Relaxed structures from a DFT study of atomic F adsorbed on Si-terminated Mo3Si(110) precovered with 5.9 F per nm²

They can include metastable forms and reference structures, such as a clean host or a free molecule. Learned potentials proposed many of the starting structures, and made any amorphous part.

A slab (F8Mo48Si24), relaxed in rev-vdW-DF2 with the first 32 atoms held:
80
Lattice="11.9807 0 0 -3.9936 11.2955 0 0 0 22.5" pbc="T T F"
Si 5.99 0 6
Si 9.984 1.412 6
Si 1.997 2.824 6
Si 5.99 4.236 6
Si -1.997 5.648 6
Si 1.997 7.06 6
Si 5.99 8.472 6
Si -1.997 9.884 6
Mo 0.499 0.706 6.865
Mo 3.494 0.706 6.865
Mo -0.499 3.53 6.865
Mo 8.486 3.53 6.865
Mo 4.493 6.354 6.865
Mo 7.488 6.354 6.865
Mo 0.499 9.178 6.865
Mo 3.494 9.178 6.865
Mo 7.987 0.706 7.729
Mo 5.99 2.118 7.729
Mo 3.994 3.53 7.729
Mo 1.997 4.942 7.729
Mo 0 6.354 7.729
Mo -1.997 7.766 7.729
Mo 7.987 9.178 7.729
Mo 5.99 10.589 7.729
Mo 1.498 2.118 8.594
Mo 10.483 2.118 8.594
Mo 6.489 4.942 8.594
Mo 9.485 4.942 8.594
Mo 2.496 7.766 8.594
Mo 5.491 7.766 8.594
Mo -1.498 10.589 8.594
Mo 1.498 10.589 8.594
Si 0.004 0.005 9.441
Si 3.99 1.407 9.442
Si 7.991 2.83 9.442
Si -0.004 4.23 9.441
Si 3.998 5.654 9.441
Si 7.983 7.054 9.442
Si 0.004 8.477 9.442
Si 3.99 9.878 9.441
Mo 9.44 0.643 10.32
Mo 6.534 0.769 10.321
Mo 5.446 3.467 10.32
Mo 2.54 3.593 10.32
Mo 1.453 6.291 10.32
Mo -1.453 6.417 10.32
Mo -2.54 9.114 10.32
Mo 6.534 9.241 10.32
Mo 1.997 0.707 11.14
Mo 0.001 2.118 11.14
Mo 9.984 3.53 11.14
Mo 7.987 4.941 11.14
Mo 5.99 6.354 11.14
Mo 3.994 7.765 11.14
Mo 1.997 9.178 11.14
Mo 0.001 10.59 11.14
Mo 4.46 2.071 12.023
Mo 7.521 2.164 12.023
Mo 0.467 4.895 12.023
Mo 3.527 4.987 12.023
Mo 8.454 7.719 12.022
Mo -0.467 7.812 12.022
Mo 4.46 10.543 12.022
Mo 7.521 10.636 12.022
Si 6.01 0.027 12.827
Si 9.964 1.383 12.827
Si 2.016 2.851 12.828
Si 5.971 4.208 12.827
Si -1.977 5.675 12.827
Si 1.977 7.032 12.827
Si 6.01 8.499 12.827
Si -2.017 9.856 12.827
F 10.173 1.678 14.406
F 1.808 2.556 14.407
F 6.179 4.503 14.406
F 9.794 5.38 14.407
F 2.186 7.328 14.406
F 5.802 8.205 14.406
F -1.808 10.151 14.406
F 1.809 11.028 14.407

A slab (F8Mo48Si24), relaxed in rev-vdW-DF2 with the first 32 atoms held:
80
Lattice="11.9807 0 0 -3.9936 11.2955 0 0 0 22.5" pbc="T T F"
Si 5.99 0 6
Si 9.984 1.412 6
Si 1.997 2.824 6
Si 5.99 4.236 6
Si -1.997 5.648 6
Si 1.997 7.06 6
Si 5.99 8.472 6
Si -1.997 9.884 6
Mo 0.499 0.706 6.865
Mo 3.494 0.706 6.865
Mo -0.499 3.53 6.865
Mo 8.486 3.53 6.865
Mo 4.493 6.354 6.865
Mo 7.488 6.354 6.865
Mo 0.499 9.178 6.865
Mo 3.494 9.178 6.865
Mo 7.987 0.706 7.729
Mo 5.99 2.118 7.729
Mo 3.994 3.53 7.729
Mo 1.997 4.942 7.729
Mo 0 6.354 7.729
Mo -1.997 7.766 7.729
Mo 7.987 9.178 7.729
Mo 5.99 10.589 7.729
Mo 1.498 2.118 8.594
Mo 10.483 2.118 8.594
Mo 6.489 4.942 8.594
Mo 9.485 4.942 8.594
Mo 2.496 7.766 8.594
Mo 5.491 7.766 8.594
Mo -1.498 10.589 8.594
Mo 1.498 10.589 8.594
Si 0.009 0.003 9.439
Si 3.993 1.403 9.442
Si 7.993 2.831 9.435
Si 0.007 4.252 9.438
Si 7.973 7.051 9.432
Si 3.997 9.883 9.43
Si 3.989 5.665 9.453
Si 0.011 8.476 9.458
Mo 9.445 0.641 10.315
Mo 6.536 0.776 10.316
Mo 5.445 3.481 10.319
Mo 2.553 3.585 10.304
Mo -1.465 6.431 10.319
Mo -2.539 9.095 10.303
Mo 6.547 9.244 10.328
Mo 1.465 6.317 10.429
Mo 1.99 0.715 11.149
Mo -0.007 2.109 11.133
Mo 9.974 3.522 11.132
Mo 7.991 4.945 11.135
Mo 4.023 7.801 11.117
Mo 2.022 9.219 11.118
Mo 5.998 6.363 11.15
Mo 0.02 10.599 11.16
Mo 4.469 2.079 12.029
Mo 7.519 2.173 12.015
Mo 0.399 4.799 11.987
Mo 3.585 4.927 12.03
Mo 4.469 10.556 12.024
Mo 7.517 10.65 12.041
Mo 8.44 7.705 12.06
Mo -0.522 7.837 12.059
Si -2.054 9.831 12.689
Si 6.018 0.04 12.829
Si 9.952 1.391 12.828
Si 2.024 2.861 12.825
Si 5.988 4.217 12.848
Si -1.987 5.657 12.822
Si 2.052 7.088 12.833
Si 5.992 8.491 12.824
F 3.021 6.328 13.969
F 0.994 7.761 13.953
F 10.177 1.714 14.402
F 1.813 2.509 14.397
F 6.279 4.487 14.42
F 9.777 5.377 14.407
F 5.798 8.231 14.415
F 1.822 11.018 14.41

A slab (F9Mo48Si24), relaxed in rev-vdW-DF2 with the first 32 atoms held:
81
Lattice="11.9807 0 0 -3.9936 11.2955 0 0 0 22.5" pbc="T T F"
Si 5.99 0 6
Si 9.984 1.412 6
Si 1.997 2.824 6
Si 5.99 4.236 6
Si -1.997 5.648 6
Si 1.997 7.06 6
Si 5.99 8.472 6
Si -1.997 9.884 6
Mo 0.499 0.706 6.865
Mo 3.494 0.706 6.865
Mo -0.499 3.53 6.865
Mo 8.486 3.53 6.865
Mo 4.493 6.354 6.865
Mo 7.488 6.354 6.865
Mo 0.499 9.178 6.865
Mo 3.494 9.178 6.865
Mo 7.987 0.706 7.729
Mo 5.99 2.118 7.729
Mo 3.994 3.53 7.729
Mo 1.997 4.942 7.729
Mo 0 6.354 7.729
Mo -1.997 7.766 7.729
Mo 7.987 9.178 7.729
Mo 5.99 10.589 7.729
Mo 1.498 2.118 8.594
Mo 10.483 2.118 8.594
Mo 6.489 4.942 8.594
Mo 9.485 4.942 8.594
Mo 2.496 7.766 8.594
Mo 5.491 7.766 8.594
Mo -1.498 10.589 8.594
Mo 1.498 10.589 8.594
Si 3.998 1.414 9.42
Si 7.991 2.82 9.425
Si 4.002 5.651 9.437
Si 8.012 7.057 9.429
Si -0.027 8.481 9.431
Si 3.98 9.873 9.429
Si -0.017 4.238 9.452
Si -3.981 11.293 9.458
Mo 9.445 0.614 10.3
Mo 6.548 0.772 10.318
Mo 5.446 3.464 10.309
Mo 2.53 3.602 10.316
Mo 1.459 6.301 10.317
Mo 6.53 9.236 10.33
Mo -1.433 6.409 10.423
Mo -2.564 9.129 10.435
Mo 2.023 0.756 11.113
Mo 9.957 3.491 11.121
Mo 7.963 4.906 11.114
Mo 5.983 6.353 11.138
Mo 3.994 7.768 11.118
Mo 2.005 9.179 11.141
Mo 0.027 10.634 11.111
Mo 0.015 2.119 11.166
Mo 4.467 2.083 12.017
Mo 7.511 2.172 12.039
Mo 0.545 4.871 12.045
Mo 3.524 4.987 12.024
Mo 8.271 7.605 12.005
Mo -0.282 7.917 11.999
Mo 4.445 10.521 12.05
Mo 7.458 10.654 12.077
Si 9.919 1.348 12.689
Si 5.996 0.023 12.809
Si 2.031 2.853 12.848
Si 5.957 4.218 12.819
Si 9.944 5.578 12.78
Si -1.926 9.969 12.775
Si 2.02 7.03 12.863
Si 5.966 8.481 12.862
F 9.143 6.664 13.861
F -1.13 8.895 13.862
F -1.096 4.937 14
F -2.943 10.551 13.975
F 1.871 2.47 14.419
F 6.228 4.533 14.391
F 2.353 7.3 14.429
F 5.633 8.245 14.435
F 1.774 11.024 14.391

A slab (F9Mo48Si24), relaxed in rev-vdW-DF2 with the first 32 atoms held:
81
Lattice="11.9807 0 0 -3.9936 11.2955 0 0 0 22.5" pbc="T T F"
Si 5.99 0 6
Si 9.984 1.412 6
Si 1.997 2.824 6
Si 5.99 4.236 6
Si -1.997 5.648 6
Si 1.997 7.06 6
Si 5.99 8.472 6
Si -1.997 9.884 6
Mo 0.499 0.706 6.865
Mo 3.494 0.706 6.865
Mo -0.499 3.53 6.865
Mo 8.486 3.53 6.865
Mo 4.493 6.354 6.865
Mo 7.488 6.354 6.865
Mo 0.499 9.178 6.865
Mo 3.494 9.178 6.865
Mo 7.987 0.706 7.729
Mo 5.99 2.118 7.729
Mo 3.994 3.53 7.729
Mo 1.997 4.942 7.729
Mo 0 6.354 7.729
Mo -1.997 7.766 7.729
Mo 7.987 9.178 7.729
Mo 5.99 10.589 7.729
Mo 1.498 2.118 8.594
Mo 10.483 2.118 8.594
Mo 6.489 4.942 8.594
Mo 9.485 4.942 8.594
Mo 2.496 7.766 8.594
Mo 5.491 7.766 8.594
Mo -1.498 10.589 8.594
Mo 1.498 10.589 8.594
Si 3.99 1.405 9.435
Si 7.986 2.832 9.441
Si -0.005 4.23 9.435
Si 3.994 5.649 9.43
Si 0.008 8.473 9.441
Si 7.979 11.284 9.437
Si 7.971 7.058 9.454
Si 3.998 9.868 9.453
Mo 9.429 0.652 10.308
Mo 6.538 0.755 10.322
Mo 5.447 3.459 10.318
Mo 2.541 3.594 10.313
Mo 1.446 6.289 10.319
Mo -1.467 6.415 10.322
Mo -2.529 9.107 10.308
Mo 6.519 9.22 10.428
Mo 2.008 0.715 11.131
Mo 0.004 2.131 11.131
Mo 9.985 3.527 11.132
Mo 7.98 4.933 11.15
Mo 5.968 6.314 11.115
Mo 3.963 7.732 11.114
Mo 1.991 9.167 11.15
Mo -0.004 10.589 11.133
Mo 4.462 2.063 12.016
Mo 7.514 2.157 12.033
Mo 0.458 4.894 12.016
Mo 3.523 4.982 12.018
Mo 8.532 7.688 12.032
Mo -0.471 7.804 12.033
Mo 4.406 10.608 12.033
Mo 7.591 10.737 11.986
Si 9.964 1.394 12.826
Si 2.019 2.855 12.821
Si 5.973 4.206 12.828
Si 1.974 7.034 12.828
Si 5.96 8.429 12.828
Si -2.006 9.858 12.825
Si 5.991 0.019 12.85
Si -1.978 5.657 12.85
F 7.016 7.766 13.949
F 4.983 9.201 13.951
F 10.184 1.703 14.402
F 1.797 2.541 14.395
F 6.141 4.522 14.409
F 9.844 5.29 14.42
F 2.216 7.297 14.409
F -1.792 10.168 14.402
F 1.707 11.043 14.421

A slab (F9Mo48Si24), relaxed in rev-vdW-DF2 with the first 32 atoms held:
81
Lattice="11.9807 0 0 -3.9936 11.2955 0 0 0 22.5" pbc="T T F"
Si 5.99 0 6
Si 9.984 1.412 6
Si 1.997 2.824 6
Si 5.99 4.236 6
Si -1.997 5.648 6
Si 1.997 7.06 6
Si 5.99 8.472 6
Si -1.997 9.884 6
Mo 0.499 0.706 6.865
Mo 3.494 0.706 6.865
Mo -0.499 3.53 6.865
Mo 8.486 3.53 6.865
Mo 4.493 6.354 6.865
Mo 7.488 6.354 6.865
Mo 0.499 9.178 6.865
Mo 3.494 9.178 6.865
Mo 7.987 0.706 7.729
Mo 5.99 2.118 7.729
Mo 3.994 3.53 7.729
Mo 1.997 4.942 7.729
Mo 0 6.354 7.729
Mo -1.997 7.766 7.729
Mo 7.987 9.178 7.729
Mo 5.99 10.589 7.729
Mo 1.498 2.118 8.594
Mo 10.483 2.118 8.594
Mo 6.489 4.942 8.594
Mo 9.485 4.942 8.594
Mo 2.496 7.766 8.594
Mo 5.491 7.766 8.594
Mo -1.498 10.589 8.594
Mo 1.498 10.589 8.594
Si 0.004 0.007 9.435
Si 4.002 1.424 9.437
Si -0.008 4.235 9.441
Si 7.987 7.059 9.43
Si 0.005 8.477 9.435
Si 3.995 9.876 9.441
Si 7.983 2.84 9.454
Si 4.01 5.649 9.454
Mo 9.437 0.656 10.322
Mo 6.545 0.76 10.308
Mo 2.529 3.6 10.308
Mo 1.467 6.292 10.322
Mo -1.445 6.419 10.318
Mo -2.541 9.113 10.313
Mo 6.534 9.248 10.318
Mo 5.461 3.487 10.429
Mo 1.986 0.697 11.131
Mo 0.003 2.118 11.133
Mo 9.99 3.54 11.15
Mo 8.018 4.976 11.115
Mo 6.012 6.394 11.115
Mo 1.996 9.181 11.133
Mo -0.005 10.576 11.131
Mo 4.001 7.775 11.15
Mo 4.388 1.97 11.987
Mo 7.576 2.099 12.033
Mo 0.472 4.904 12.033
Mo 3.448 5.019 12.033
Mo 8.458 7.725 12.018
Mo -0.458 7.813 12.016
Mo 4.466 10.551 12.033
Mo 7.519 10.645 12.016
Si 6.011 0.017 12.826
Si 2.006 2.849 12.825
Si 6.02 4.28 12.827
Si -1.974 5.674 12.828
Si 6.008 8.502 12.828
Si -2.019 9.853 12.82
Si 9.983 1.392 12.851
Si 1.978 7.052 12.851
F 6.995 3.505 13.949
F 4.964 4.941 13.95
F 10.277 1.663 14.42
F 1.79 2.538 14.402
F 9.766 5.409 14.409
F 2.134 7.419 14.42
F 5.84 8.186 14.41
F -1.798 10.164 14.395
F 1.796 11.007 14.402

A slab (F9Mo48Si24), relaxed in rev-vdW-DF2 with the first 32 atoms held:
81
Lattice="11.9807 0 0 -3.9936 11.2955 0 0 0 22.5" pbc="T T F"
Si 5.99 0 6
Si 9.984 1.412 6
Si 1.997 2.824 6
Si 5.99 4.236 6
Si -1.997 5.648 6
Si 1.997 7.06 6
Si 5.99 8.472 6
Si -1.997 9.884 6
Mo 0.499 0.706 6.865
Mo 3.494 0.706 6.865
Mo -0.499 3.53 6.865
Mo 8.486 3.53 6.865
Mo 4.493 6.354 6.865
Mo 7.488 6.354 6.865
Mo 0.499 9.178 6.865
Mo 3.494 9.178 6.865
Mo 7.987 0.706 7.729
Mo 5.99 2.118 7.729
Mo 3.994 3.53 7.729
Mo 1.997 4.942 7.729
Mo 0 6.354 7.729
Mo -1.997 7.766 7.729
Mo 7.987 9.178 7.729
Mo 5.99 10.589 7.729
Mo 1.498 2.118 8.594
Mo 10.483 2.118 8.594
Mo 6.489 4.942 8.594
Mo 9.485 4.942 8.594
Mo 2.496 7.766 8.594
Mo 5.491 7.766 8.594
Mo -1.498 10.589 8.594
Mo 1.498 10.589 8.594
Si 11.967 0.016 9.44
Si 3.995 1.408 9.437
Si 8.006 2.817 9.44
Si 0 4.236 9.431
Si 3.997 5.654 9.437
Si 7.982 7.06 9.437
Si 0.005 8.477 9.437
Si 3.995 9.886 9.423
Mo 6.549 0.749 10.337
Mo 5.449 3.466 10.309
Mo 2.541 3.599 10.312
Mo 1.458 6.298 10.315
Mo -1.449 6.419 10.313
Mo -2.543 9.117 10.31
Mo 6.51 9.248 10.337
Mo 9.419 0.614 10.402
Mo 2.005 0.708 11.133
Mo 0.028 2.136 11.13
Mo 9.991 3.562 11.131
Mo 7.985 4.951 11.133
Mo 5.994 6.346 11.124
Mo 4.002 7.775 11.142
Mo 2.001 9.189 11.142
Mo -0.01 10.592 11.124
Mo 4.448 2.089 12.015
Mo 7.494 2.212 12.005
Mo 0.474 4.908 12.02
Mo 3.529 4.993 12.014
Mo 8.472 7.715 12.015
Mo -0.464 7.816 12.014
Mo 7.573 10.628 12.004
Mo 4.337 10.373 12.172
Si 10.053 1.515 12.719
Si 5.895 0.038 12.822
Si 2.018 2.864 12.822
Si 5.957 4.216 12.823
Si -1.967 5.682 12.822
Si 1.982 7.041 12.819
Si 6.055 8.395 12.822
Si -2.007 9.848 12.823
F 4.446 10.521 14.059
F 10.065 1.517 14.33
F 1.806 2.562 14.4
F 6.188 4.515 14.398
F 9.8 5.38 14.4
F 2.196 7.342 14.395
F 5.947 8.085 14.402
F -1.8 10.162 14.398
F 1.643 11.127 14.402

A slab (F9Mo48Si24), relaxed in rev-vdW-DF2 with the first 32 atoms held:
81
Lattice="11.9807 0 0 -3.9936 11.2955 0 0 0 22.5" pbc="T T F"
Si 5.99 0 6
Si 9.984 1.412 6
Si 1.997 2.824 6
Si 5.99 4.236 6
Si -1.997 5.648 6
Si 1.997 7.06 6
Si 5.99 8.472 6
Si -1.997 9.884 6
Mo 0.499 0.706 6.865
Mo 3.494 0.706 6.865
Mo -0.499 3.53 6.865
Mo 8.486 3.53 6.865
Mo 4.493 6.354 6.865
Mo 7.488 6.354 6.865
Mo 0.499 9.178 6.865
Mo 3.494 9.178 6.865
Mo 7.987 0.706 7.729
Mo 5.99 2.118 7.729
Mo 3.994 3.53 7.729
Mo 1.997 4.942 7.729
Mo 0 6.354 7.729
Mo -1.997 7.766 7.729
Mo 7.987 9.178 7.729
Mo 5.99 10.589 7.729
Mo 1.498 2.118 8.594
Mo 10.483 2.118 8.594
Mo 6.489 4.942 8.594
Mo 9.485 4.942 8.594
Mo 2.496 7.766 8.594
Mo 5.491 7.766 8.594
Mo -1.498 10.589 8.594
Mo 1.498 10.589 8.594
Si 3.993 1.411 9.43
Si 7.992 2.83 9.435
Si 0.001 4.228 9.441
Si 3.997 5.655 9.435
Si 7.995 7.071 9.437
Si 3.986 9.882 9.441
Si 0.017 0.001 9.454
Si -0.004 8.488 9.454
Mo 9.454 0.644 10.322
Mo 6.542 0.771 10.318
Mo 5.446 3.466 10.313
Mo 2.54 3.601 10.318
Mo 1.449 6.304 10.322
Mo -1.442 6.408 10.308
Mo 6.522 9.248 10.307
Mo -2.526 9.135 10.428
Mo 2.018 0.746 11.115
Mo 0.008 2.127 11.15
Mo 9.983 3.533 11.133
Mo 7.983 4.928 11.131
Mo 5.979 6.345 11.131
Mo 3.997 7.766 11.133
Mo 2.003 9.188 11.15
Mo 0.031 10.624 11.115
Mo 4.464 2.078 12.018
Mo 7.529 2.166 12.015
Mo 0.473 4.903 12.033
Mo 3.525 4.997 12.016
Mo 8.382 7.618 11.986
Mo -0.411 7.747 12.033
Mo 4.465 10.551 12.033
Mo 7.441 10.666 12.033
Si 6.013 0.026 12.828
Si 2.014 2.854 12.828
Si 5.97 4.205 12.82
Si -1.977 5.666 12.826
Si 6 8.496 12.826
Si -1.966 9.927 12.827
Si 9.966 1.404 12.851
Si 1.996 7.04 12.85
F -0.991 9.152 13.95
F -3.022 10.588 13.949
F 10.124 1.77 14.421
F 1.845 2.538 14.409
F 6.189 4.517 14.395
F 9.78 5.362 14.402
F 2.289 7.311 14.42
F 5.785 8.185 14.402
F 1.778 11.059 14.41
